First-principles data

Compound, System, Theory, Remark, Result
a free-standing (001) film of 6 cation layers cut from polar orthorhombic (Pca21) Hf0.5Zr0.5O2, "polar axis c, Hf and Zr in alternate planes, 1×2 cell, with 2 × (OH⁻ added on the positive face and H⁺ added on the negative face), doped with 2 Nd for Hf and 1 O vacancy per 53 Å² cell, dopants in the middle layers", LDA on r2SCAN+rVV10 geometries, not checked against measurements; the doped film is only metastable; includes a rearrangement of a face, solution energy (taking up hexagonal Nd2O3 and giving off monoclinic HfO2) -0.086 eV per Nd
cubic AsGa, "W-for-Ga substitution (W_{Ga}), charge 0, spin 1/2, about D2d symmetry, nucleus: As with 4 Ga at 2.45 to 2.46 Å, 4.71 Å from the atom with the most spin, mean of 8 alike", r2SCAN on HSE06 geometries, the ground state is unsure, quadrupole coupling eQVzz/h of ⁷⁵As -2.67 MHz; net spin on the atom (in its Voronoi cell) 0.003 electrons
gas-phase dissociation Hf(OMe)4(py) → Hf(OMe)4 + pyridine, py: pyridine, PBE0-D3(BJ)//ωB97X-D3(BJ), not checked against measurements, bond dissociation energy at 0 K 0.62 eV
the second transition state in the aqueous cleavage of the Si-N bond of SiF3-NHCH3 (a cluster model of SiCN) by water, "3 further explicit waters, in pure water, associative path; at this point: H transfer", ωB97M-V/SMD//B3LYP-D4, a structure keeps a stray imaginary mode, Si-N Wiberg bond order (bond to the leaving group) 0.74; intrinsic atomic orbital charge on the central Si 1.96 e; intrinsic atomic orbital charge on the leaving N -0.86 e